DFT-PBEsol gives trigonal ordered Ga₀.₅Al₀.₅P in P3m1 (under biaxial strain of +2% in the (0001) plane) a single-crystal elastic constant C33 of 166.8 GPa, a single-crystal elastic constant C44 of 39.24 GPa, a strain energy of 9.408 meV per atom, a mean in-plane stress σ_∥ (positive = tensile) of 3.628 GPa, a Voigt-Reuss-Hill Poisson ratio ν_VRH of 0.241 and a longitudinal wave speed c_L in a polycrystal of 6.601 km s⁻¹.
DFT (LDA) gives BaMg2Bi2 in P-3m1 a single-crystal elastic constant C33 of 65.24 GPa, a single-crystal elastic constant C44 of 27.46 GPa, a Voigt-Reuss-Hill Poisson ratio ν_VRH of 0.240, a longitudinal wave speed c_L in a polycrystal of 3.375 km s⁻¹, an aggregate shear-wave velocity V_S of 1.973 km s⁻¹ and a Debye temperature Θ_D from the average sound velocity of 204.5 K.
DFT-PBEsol gives CuAu-ordered Ga₀.₅Al₀.₅N in P4̄m2 (under biaxial strain of -0.5% in the (001) plane) a single-crystal elastic constant C33 of 285.1 GPa, a single-crystal elastic constant C44 of 161.9 GPa, a strain energy of 0.554 meV per atom, a Voigt-Reuss-Hill Poisson ratio ν_VRH of 0.265, a longitudinal wave speed c_L in a polycrystal of 8.552 km s⁻¹ and an aggregate shear-wave velocity V_S of 4.836 km s⁻¹.
DFT-r2SCAN gives TaVMoC2 in R3m a single-crystal elastic constant C33 of 465.9 GPa, a single-crystal elastic constant C44 of 140.7 GPa, a free-carrier plasma energy averaged over all directions of 5.642 eV, a Drude ħω_p (ab-plane component) of 5.324 eV, a ħω_p,c of 6.231 eV and a ⟨ρλ⟩ (orientational average) of 7.918 10⁻¹⁶ Ω m².
PBE+D3(BJ) gives rhombohedral AlGaO₃ in R3m (under biaxial strain of -1% in the (0001) plane) a single-crystal elastic constant C33 of 75.71 GPa, a single-crystal elastic constant C44 of 38.32 GPa, a strain energy of 1.870 meV per atom, a mean in-plane stress σ_∥ (positive = tensile) of -3.078 GPa, a Voigt-Reuss-Hill Poisson ratio ν_VRH of 0.303 and a longitudinal wave speed c_L in a polycrystal of 6.079 km s⁻¹.
DFT-PBEsol predicts that Cd3Se2Te in P-3m1 has a single-crystal elastic constant C33 of 98.52 GPa, a single-crystal elastic constant C44 of 34.22 GPa, a Voigt-Reuss-Hill Poisson ratio ν_VRH of 0.316, a longitudinal wave speed c_L in a polycrystal of 3.769 km s⁻¹, an aggregate shear-wave velocity V_S of 1.954 km s⁻¹ and a Debye temperature Θ_D from the average sound velocity of 226.1 K.
DFT-r2SCAN predicts that trigonal CHfN₂Ti₂ in P3̄m1 has a single-crystal elastic constant C33 of 488.0 GPa, a single-crystal elastic constant C44 of 193.7 GPa, a free-carrier plasma energy averaged over all directions of 5.785 eV, a Drude ħω_p (ab-plane component) of 6.406 eV, a ħω_p,c of 4.284 eV and a ⟨ρλ⟩ (orientational average) of 9.901 10⁻¹⁶ Ω m².
DFT-PBEsol predicts that hexagonal NiTe has a single-crystal elastic constant C33 of 177.4 GPa, a single-crystal elastic constant C44 of 34.20 GPa, a free-carrier plasma energy averaged over all directions of 6.008 eV, a Drude ħω_p (ab-plane component) of 5.632 eV, a ħω_p,c of 6.697 eV and a ⟨ρλ⟩ (orientational average) of 8.073 10⁻¹⁶ Ω m².
DFT-PBEsol predicts that rhombohedral KNbO₃ has a single-crystal elastic constant C33 of 239.4 GPa, a single-crystal elastic constant C44 of 36.89 GPa, a Voigt-Reuss-Hill Poisson ratio ν_VRH of 0.337, a longitudinal wave speed c_L in a polycrystal of 6.529 km s⁻¹, an aggregate shear-wave velocity V_S of 3.235 km s⁻¹ and a Debye temperature Θ_D from the average sound velocity of 461.8 K.
DFT-PBEsol predicts that trigonal Al₂GaN₃ in P3m1 has a single-crystal elastic constant C33 of 422.7 GPa, a single-crystal elastic constant C44 of 97.48 GPa, a Voigt-Reuss-Hill Poisson ratio ν_VRH of 0.259, a Vickers hardness H_V from an empirical formula of 17.16 GPa, a longitudinal wave speed c_L in a polycrystal of 9.068 km s⁻¹ and an aggregate shear-wave velocity V_S of 5.171 km s⁻¹.
DFT-PBEsol gives trigonal BGaP₂ in P3m1 (under biaxial strain of +2% in the (0001) plane) a single-crystal elastic constant C33 of 292.0 GPa, a single-crystal elastic constant C44 of 64.84 GPa, a strain energy of 9.155 meV per atom, a mean in-plane stress σ_∥ (positive = tensile) of 4.835 GPa, a Voigt-Reuss-Hill Poisson ratio ν_VRH of 0.190 and a longitudinal wave speed c_L in a polycrystal of 7.378 km s⁻¹.
DFT-PBEsol gives rhombohedral RbS₂Y in R3̄m (under biaxial strain of -3% in the (0001) plane) a single-crystal elastic constant C33 of 99.11 GPa, a single-crystal elastic constant C44 of 30.49 GPa, a strain energy of 15.61 meV per atom, a mean in-plane stress σ_∥ (positive = tensile) of -3.235 GPa, a Voigt-Reuss-Hill Poisson ratio ν_VRH of 0.261 and a longitudinal wave speed c_L in a polycrystal of 4.939 km s⁻¹.